Calculated properties

ZnCd5S5Se (P2) by PBEsol => longitudinal sound speed in the polycrystalline material 4.203 km s⁻¹, transverse acoustic velocity vT in polycrystalline form 1.961 km s⁻¹, θD from elastic constants 227.3 K
LaNiCu11 (No. 2), neutral Ni-on-Cu antisite (Ni_Cu) (next to 12 Cu, 1 La and 1 Ni), 26-atom cell, from the pure elements by PBEsol => E_f 0.01 eV
cubic perovskite BaMoO3 (No. 221), Ge at the Mo position (Ge_Mo), 25% Ge by r²SCAN => lattice parameter a 4.008 Å, average distance from the dopant site to its 6 nearest neighbors 1.932 Å, relative variation of the volume per atom -2.256 %
Sr2Sc2Bi2S (100) surface (No. 139), 9.7 Å film by r²SCAN => mean nearest-neighbour distance 2.781 Å, separation of the film's two opposite outermost atomic planes 7.939 Å, minimum interatomic distance 2.429 Å
9M-BaIrO3, Cu at the Ir position (Cu_Ir) (site 2 of 4), 1 in 6 by r2SCAN+rVV10 (remark: doubtful: it includes the strain energy of another functional's geometry) => substitution energy E_sub 0.22 eV
CaAg4P2 (001) surface (No. 136), 8.2 Å film by HSE06 => calculated band-gap energy 0.00 eV
Mo2CrRuN4 (11-20) surface (No. 156), 5.6 Å film by HSE06 => work function 4.51 eV
AuGa (100) surface (No. 62), 12.1 Å film by PBEsol => specific surface energy 1.03 J/m^2
SrMg2H6 (No. 162) by LAK (remark: doubtful: it includes the strain energy of another functional's geometry) => formation energy per atom -0.41 eV/atom
Mo3Pd13 (Amm2), Cu substituting for Pd (site 1 of 7), 1 in 26 by MACE-MPA-0 (machine-learned potential) => substitution energy E_sub 0.28 eV
Mg3IrZn8 (No. 8), neutral Zn vacancy (V_Zn) (site 3 of 4), 36-atom cell by r²SCAN (remark: doubtful: the result may have an error that comes from the set-up or the analysis) => average outward movement of the atoms coordinating the defect site -0.186 Å, maximum atomic displacement in the host lattice 2.163 Å
Fe16IrAu (No. 12) by HSE06 => total magnetic moment per atom 2.57 μB per atom
Sc4Hf5ZrCo4 (No. 1) by HSE12 (remark: doubtful: it includes the strain energy of another functional's geometry) => mixing energy relative to Sc2Zr3Co2 and Sc2Hf3Co2 in the C2/m structure 0.947 meV per atom
V8Cr3W (No. 12) by HSE06 => volume 12.8 Å^3/atom
SrAgCu2 (No. 160) by PET-MAD-S 1.6 (machine-learned potential) => volume 21.4 Å^3/atom
6H-BaFeO3 (P63/mmc), Re substituting for Fe (site 1 of 2), 1 in 6 by PBEsol => near-Fermi-level density of states (DOS, window half-width ≈ 0.4 eV) 0.309 states/eV per atom, spin polarization near the Fermi level -82.45 %, total spin moment ms of the cell 11 μB, maximum local spin moment 3.367 μB
Cu3AsS4 (I-42m), Cd substituting for As, 1 in 4 by r2SCAN+SOC (remark: doubtful: it includes the strain energy of another functional's geometry) => substitution energy E_sub -0.41 eV
Hf3Zr3C4N2 (No. 164), B at the N position (B_N), 1 in 6 by r²SCAN => near-Fermi-level density of states (DOS, window half-width ≈ 0.4 eV) 0.162 states/eV per atom
ScSi2TaO8 (I-4), neutral O vacancy (site 1 of 2), 48-atom cell by HSE06 => maximum atomic displacement in the host lattice 0.183 Å
Tl2InBiBr6 (R3), Cl substituting for Br (site 2 of 2), 1 in 18 by LDA => calculated largest energy gap near the Fermi level 1.578 eV, calculated energy of the lowest unoccupied state relative to the highest occupied state 1.578 eV
Hf2Zr7 (No. 189), Nb at the Zr position (Nb_Zr) (11-fold site), 1 in 21 by HISS => near-Fermi-level density of states (DOS, window half-width ≈ 0.4 eV) 0.768 states/eV per atom
Al5P3AsSb (11-20) surface (No. 160), 8.0 Å film by r2SCAN+rVV10 => ionization potential (IP) 5.43 eV
Hf2Ti3Rh (R-3m), Ru substituting for Rh, 1 in 4 by r²SCAN => substitution energy E_sub 0.45 eV
TaMoS3Se (No. 8) by r2SCAN+D3(BJ) => near-Fermi-level density of states (DOS, window half-width ≈ 0.2 eV) 0.478 states/eV per atom
YTe2 (No. 129) by HSE12s => calculated band-gap energy 0.00 eV
CdIn2O4 (No. 141), Sr at the Cd position (Sr_Cd), 1 in 4 by LDA (remark: doubtful: it includes the strain energy of another functional's geometry) => substitution energy E_sub -3.67 eV
Mg8PdAu2 (No. 71), In at the Mg position (In_Mg) (next to 2 Au, 8 Mg and 2 Pd), 1 in 32 by PBEsol => substitution energy E_sub 0.07 eV
KV2Cl6 (No. 162) by LDA => calculated band-gap energy 0.00 eV
RuPtNi2 (100) surface (No. 119), 3.6 Å film by HSE06 => near-Fermi-level density of states (DOS, window half-width ≈ 0.2 eV) 0.374 states/eV per atom, spin polarization near the Fermi level -12.83 %, maximum local spin moment 2.039 μB
LiB6C (No. 38), neutral B vacancy (V_B) (site 3 of 5), 64-atom cell by r²SCAN => calculated energy of the lowest unoccupied state relative to the highest occupied state 0.000 eV
Ti3RuZn2, (101) film, about 9 Å thick ({310} on the underlying cubic axes), with Zr for the outermost Ti by HSE12s (remark: doubtful) => work function 3.53 eV
Ti8In (100) surface (No. 139), 8.9 Å film by r2SCAN+D3(BJ)-ATM => calculated band-gap energy 0.00 eV